Computed values

Compound	Symmetry	Case	Theory	Remark	Result
a shorted capacitor of wurtzite Al0.67Sc0.33N (0001) between Pt(111) electrodes	-	8 cation planes thick, ordered alloy with zigzag chains of the rarer cation, fcc Pt strained to fit the film, single domain, with 1/3 F added for each outermost cation at its top interface, polarized toward the top interface, planes counted from the interface that the polarization points away from	r²SCAN+rVV10	not checked against measurements	mean cation Bader charge in cation plane 7 2.24 e; mean cation Bader charge in cation plane 8 2.19 e
hydroxylated wurtzite ZnO(10-10), with 3.0 terminal OH, 3.0 bridging OH and 3.0 H2O per nm²	-	C atom (in C5HF6O2; bonded to O and 2 C; one of 2 alike) of reacted hexafluoroacetylacetone (enol) (split into C5HF6O2 (on Zn) and H (on O)), coverage 0.75 per nm²	PBEsol ΔSCF on r²SCAN+rVV10 geometries	its lab check passed, but had no case like this; other products may be lower; less sure, as electrons probably drifted into a level that the hole pulls down	core-level C 1s binding energy (from the vacuum level of the adsorbate-free surface, calibrated to one measured line) 291.98 eV
SiCO glass without hydrogen (carbon content 9 at.%, represented by Si42C10O64)	-	reaction Si-C + HBr → Si-Br + H-C of one molecule with one Si-C bond, one site selected for low TS energy, d(Si–C) = 1.97 Å, attacked Si with 2 O and 2 C neighbors, leaving C with 4 Si, ∠Si–C–Si = 84°, 104°, 129° from the attacked bond	rev-vdW-DF2 on r²SCAN+rVV10 geometries	the same calculation in r2SCAN+rVV10 missed its lab check on reaction energies; the glass is a bond-switching model	reaction energy (from the free gas and the empty glass, negative if favourable) 0.53 eV
bare (0001) β-Si3N4	-	Si atom (in Cl3Si; bonded to 3 Cl, and to Si of the surface) of the adsorbed product of the step SiCl3* → SiCl2* + Cl* (earlier: Si2Cl6 dissociates at its bond to SiCl3; SiCl3 = trichlorosilyl), adsorption density 0.67 nm⁻²	r²SCAN ΔSCF on r²SCAN+rVV10 geometries	its lab check passed, but had no case like this; the surface is metastable, as it has a lower form; the product may have lower forms	core-level Si 2p3/2 binding energy (from the vacuum level of the adsorbate-free surface, calibrated to one measured line) 107.57 eV; core-level Si 2p3/2 binding-energy shift (relative to the substrate's own line) 0.76 eV; initial-state part of the Si 2p3/2 shift (relative to the substrate's own line) 0.90 eV; final-state (screening) part of the Si 2p3/2 shift (relative to the substrate's own line) -0.14 eV
amorphous oxide with a metal composition of In:Ga:Zn = 5:1:3	-	O atom (bonded to 3 In; 3.08 Å from the defect) at an O vacancy holding two H (charge +2; as one H on metal and a hydroxyl; the missing O was bonded to 2 In and 2 Zn; nearest metals In at 1.9 Å, Zn at 2.1 Å, Zn at 2.2 Å, In at 2.6 Å and Zn at 3.7 Å)	r²SCAN	not checked against measurements; a learned potential made the glass; without the cell's charged background, about 0.2 eV higher per unit of positive charge; with the core hole its sign may differ	initial-state O 1s binding-energy shift (relative to its element's mean in the defect-free film) -0.28 eV; initial-state O 1s binding-energy shift (relative to the same atom without the defect) 0.07 eV
amorphous In-Ga mixed oxide with a molar In-to-Ga ratio of 1:5	-	O atom (bonded to 1 In and 2 Ga at 1.88 to 2.07 Å), sample 5, generated by quenching, no defect introduced	LAK on r²SCAN geometries	such values missed their lab check; a learned potential made the glass	quadrupole coupling C_Q of ¹⁷O 4.97 MHz
Os	P63/mmc	Nb diffusion by exchange with a vacancy, on the Os sublattice, in a pair with one Os vacancy	r²SCAN	not checked against measurements	migration barrier (within the (001) plane) 3.20 eV; upper bound on the migration barrier (in all three dimensions) 3.32 eV; top of the highest hop in which the guest moves (above the lowest guest-vacancy pair) 2.04 eV; solute-vacancy binding energy (positive if they attract) 0.20 eV
orthorhombic PbZrO3	-	Mn_{Zr} defect	r²SCAN with HSE06 band edges	a further charge may be stable; this method missed its lab check	lowest stable charge -2 e
MgZnO2 (Pmc21) with Si on 6.25% of the Mg sites (1.3×10²¹ cm⁻³)	-	ordered alloy, periodic array of neutral dopants, at the undoped r2SCAN lattice, no spin-orbit coupling	LAK on r²SCAN geometries	not checked against measurements	number of free electrons per dopant 2
pristine (100) facet of MgO	-	one impact of a neutral 25 eV H atom, incident along the normal, aimed at a point 0.1 Å from the highest Mg atom, on a line that passes 0.10 Å from Mg at the top and 0.09 Å from O 2.1 Å below the top, slab at 0 K, at the moment of the greatest force on the projectile	PBEsol on r²SCAN geometries	not checked against measurements; the pseudopotentials make the closest collision's repulsion too high; one trajectory, not a mean	potential energy (relative to the slab at rest and the projectile far away) 23.29 eV
unmodified RuO2 (110) surface	-	ordered monolayer of the sulfonic acid C8H18O3S (R-SO3H → RSO3* + H*, R = octyl, H* on a surface anion), 1-molecule cell, 2.55 molecules/nm²	BEEF-vdW on rev-vdW-DF2 geometries	this kind of calculation missed its lab check; r2SCAN+rVV10's magnetism here may be an artefact; such changes were mostly too negative; without spin, though the layer may be magnetic	change in work function on coating -0.98 eV
V_O defect in amorphous SnO2	-	avg. over sites	HSE06 (relaxed in HSE06)	a learned potential made the glass; not checked against measurements	lowest single-hop barrier (charge +2, the vacancy moves) 0.79 eV